First-principles data

tetragonal Zr₂Co₂Cu [P4/mbm], (101)-oriented surface, t_film = 12.2 Å by HSE12s (remark: doubtful: it includes the strain energy of another functional's geometry) => surface energy γ 1.95 J/m2
rhombohedral Ti₂PdN [R3̄m], (112̄0)-oriented surface, t_film = 4.4 Å by HISS (remark: doubtful: it includes the strain energy of another functional's geometry) => surface energy γ 2.18 J/m2
orthorhombic Ta₂VRu₅ [Pbam], (100)-oriented surface, t_film = 10.7 Å by HSE06 (remark: doubtful: it includes the strain energy of another functional's geometry) => surface energy γ 3.28 J/m2
tetragonal ScZn₂Ga₂ [I4/mmm], (100)-oriented surface, t_film = 5.9 Å by WC (remark: doubtful: it includes the strain energy of another functional's geometry) => surface energy γ 1.38 J/m2
monoclinic AgAs₂ [P2₁/c], (100)-oriented surface, t_film = 11.7 Å by LDA (remark: doubtful: it includes the strain energy of another functional's geometry) => surface energy γ 0.47 J/m2
tetragonal Ta₃Al₂ [P4/mbm], (100)-oriented surface, t_film = 10.4 Å by WC (remark: doubtful: it includes the strain energy of another functional's geometry) => surface energy γ 2.84 J/m2
IrSiTe [P21/c], (001) surface, 14.5 Å film by HSE12s (remark: doubtful: it includes the strain energy of another functional's geometry) => surface energy γ 1.25 J/m2
rhombohedral Ta₁₂Cr [R3̄m], (101̄1)-oriented surface, t_film = 9.2 Å by HSE06 (remark: doubtful: it includes the strain energy of another functional's geometry) => surface energy γ 2.62 J/m2
hexagonal Ir₃Co [P6̄m2], (112̄0)-oriented surface, t_film = 4.0 Å by PBEsol+SOC (remark: doubtful) => surface energy γ 3.14 J/m2
orthorhombic Mg₂HgS₃ [Fdd2], (010)-oriented surface, t_film = 6.1 Å by optB88-vdW (remark: doubtful: it includes the strain energy of another functional's geometry) => surface energy γ 0.61 J/m2
monoclinic Ba₄SbI₅ [C2/m], (100)-oriented surface, t_film = 10.1 Å by r²SCAN+rVV10 (remark: doubtful: it includes the strain energy of another functional's geometry) => surface energy γ 0.16 J/m2
tetragonal ZrTaSi [I4/mmm], (001)-oriented surface, t_film = 21.9 Å by r²SCAN+SOC => surface energy γ 1.87 J/m2
tetragonal Co₃Pt₄Cu [P4/mmm], (110)-oriented surface, t_film = 3.8 Å by EAM (force field) => surface energy γ 2.63 J/m2
LiF2H [R-3m], (10-10) surface, 5.2 Å film by vdW-DF2 => surface energy γ 0.59 J/m2
orthorhombic HfTa₅W₆ [Immm], (001)-oriented surface, t_film = 6.8 Å by LDA (remark: doubtful: it includes the strain energy of another functional's geometry) => surface energy γ 3.51 J/m2
CdSnO3 [Pnma], (001) surface, 11.0 Å film by HSE03 (remark: doubtful: it includes the strain energy of another functional's geometry) => surface energy γ 1.20 J/m2